## Cl3 Cs1 V1 (space group #194), (0001) plane strained biaxially by +1%
M06-SX results
remark: doubtful: the run may have ended in a false, metastable or unconverged electronic or spin state
largest spin moment on one atom: 2.282 μB
experiment: unstrained Cl3 Cs1 V1 (CsNiCl3 type, P63/mmc): ordered moment = 1.9 μB (single crystal, for V, extrapolated to 0 K)

## Co3 La1 Pu4 (space group #140)
AM05 results
remark: doubtful
density of states within about 0.4 eV of the Fermi level: 2.869 states/eV per atom
spin polarisation near the Fermi level: 70.21 %
largest spin moment on one atom: 4.974 μB

## Pd2 Si2 Ti1 Zr1 (space group #160)
SevenNet-0+D3(BJ) (machine-learned potential) results
lowest optical phonon at the zone centre (negative if imaginary): 51.17 cm⁻¹

## Ge2 Ni2 Pd5 Si2 (space group #156)
PBEsol results
volume: 14.5 Å³/atom

## Zn2Sn4Se5Te (space group P3m1)
PBEsol results
volume: 24.2 Å³/atom

## C3Te8 (space group P-1), at 1 GPa
rVV10 results
remark: doubtful: the gap is so narrow that the bands may be crossed or inverted
theoretical smallest direct gap: 0.294 eV

## Ba3 O1 P2 Zn1 (space group #123)
GW (G0W0 from r²SCAN) results
theoretical band gap: 1.40 eV

## Ga2 Mg1 Se3 Te1 (space group #5)
r2SCAN results
hole mass (harmonic mean over directions): 0.505 m_e
energy relative to the P1 order with 50% unlike pairs: 8.430 meV/atom

## N2 Nb1 Ru1 Zr1 (space group #160)
HSE06 results
remark: doubtful: it includes the strain energy of another functional's geometry
formation energy: -0.88 eV/atom

## Sr2SiO4 (space group I4/mmm)
LDA results
elastic constant C13: 96.62 GPa
elastic constant C33: 289.1 GPa
elastic constant C44: 80.60 GPa
Poisson's ratio (Hill average): 0.247
longitudinal speed of sound in a polycrystal: 7.151 km/s
transverse speed of sound in a polycrystal: 4.147 km/s

## Ba1 Cu1 Zn2 (space group #63), uniaxial [100] strain of -0.75%
PET-OMat-S (machine-learned potential) results
energy relative to the unstrained cell: 0.173 meV/atom
uniaxial stress, positive in tension: -0.314 GPa

## UCo4Sn (space group F-43m)
r2SCAN results
density of states within about 0.2 eV of the Fermi level: 1.082 states/eV per atom

## LiNiC2O6 (space group R-3)
PET-OMat-S (machine-learned potential) results
shear modulus (Hill average): 37.18 GPa
Young's modulus (Hill average): 91.73 GPa
elastic constant C11: 159.1 GPa
elastic constant C12: 40.00 GPa
elastic constant C13: 13.42 GPa
elastic constant C33: 91.80 GPa

## Ba1 Co1 La2 (space group #166)
HSE06 results
density of states within about 0.2 eV of the Fermi level: 0.770 states/eV per atom
mean Fermi velocity: 3.627 10⁵ m/s
shear modulus (Hill average): 7.11 GPa
Young's modulus (Hill average): 19.15 GPa
elastic constant C11: 43.48 GPa
elastic constant C12: 18.54 GPa

## In1 Mg2 O6 Sb1 (space group #146), uniaxial [0001] strain of -1%
r2SCAN results
theoretical smallest direct gap: 3.202 eV

## Au2HgSiS3Se (space group Cm)
PBEsol results
onset of strong absorption (10 per μm): 1.883 eV
reflectance at 589 nm: 38.72 %
refractive index at 589 nm: 4.044
refractive index at 193 nm: 1.879
extinction coefficient at 193 nm: 1.815

## Al1 K1 S1 Se1 (space group #2), P1̄-type order, 71% pairs of dissimilar atoms
PBEsol results
energy relative to the C2 order: -0.641 meV/atom

## H6 Mg2 Ru1 (space group #225), external pressure of 3 GPa
PET-OMat-S (machine-learned potential) results
volume: 7.8 Å³/atom

## Sr2CdPBi (space group Cmc21)
AM05 results
remark: doubtful: the gap is so narrow that the bands may be inverted
hole mass (harmonic mean over directions): 0.085 m_e

## Ca1 H1 Hg1 P1 (space group #186)
WC results
remark: doubtful: it includes the strain energy of another functional's geometry
formation energy: -0.62 eV/atom

## O1 Pd1 S2 Sr1 (space group #63)
PBEsol+DMFT results
largest lasting moment of a d shell in the paramagnet: 0.161 μB
largest instantaneous moment of a d shell: 0.958 μB
mass enhancement of the quasiparticles: 1.139

## Br1 Cs2 I3 Sn1 (space group #107)
OFR2 results
remark: doubtful: it includes the strain energy of another functional's geometry
formation energy: -1.37 eV/atom

## Al3 Ga1 In1 P5 (space group #160)
LDA results
hole mass (harmonic mean over directions): 0.308 m_e

## AlCoAg14 (space group Cmmm)
LDA results
density of states within about 0.4 eV of the Fermi level: 0.482 states/eV per atom
spin polarisation near the Fermi level: -43.59 %
largest spin moment on one atom: 1.645 μB

## O1 V1 Zr3 (space group #63), ferromagnetic
PBEsol results
theoretical band gap: 0.00 eV

## Ag1 Co8 Ni1 Pt2 (space group #10)
PBEsol results
shortest distance from Ag to its first shell of neighbours: 2.576 Å
longest distance from Ag to its first shell of neighbours: 2.725 Å

## C1 Ge3 Sn8 (space group #156), (0001) plane strained biaxially by +3%
PBEsol results
theoretical band gap: 0.00 eV

## Cd1 Ni4 Y1 (space group #216), (001) plane strained biaxially by +1%
r2SCAN results
density: 8.466 g/cm³
mean distance to the nearest neighbour: 2.584 Å
shortest distance from Y to its first shell of neighbours: 2.878 Å
longest distance from Y to its first shell of neighbours: 3.029 Å
strain normal to the (001) plane: -0.970 %

## Nb1 Pd1 Si1 (space group #62), uniaxial [100] strain of +2%
PET-MAD-S 1.6 (machine-learned potential) results
energy relative to the unstrained cell: 2.959 meV/atom
uniaxial stress, positive in tension: 3.140 GPa

## Ag3 Zr1 (space group #129)
PET-MAD-S 1.6 (machine-learned potential) results
remark: without LO-TO splitting
highest zone-center phonon frequency: 190 cm-1

## Ca1 Cu4 Mg2 Sr1 (space group #123), uniaxial [100] strain of +2%
PBEsol results
density of states within about 0.4 eV of the Fermi level: 0.431 states/eV per atom
energy relative to the unstrained cell: 0.769 meV/atom
uniaxial stress, positive in tension: 0.756 GPa

## Cu2 Hf1 S2 Se1 (space group #12)
PET-OMAD-S (machine-learned potential) results
volume: 19.2 Å³/atom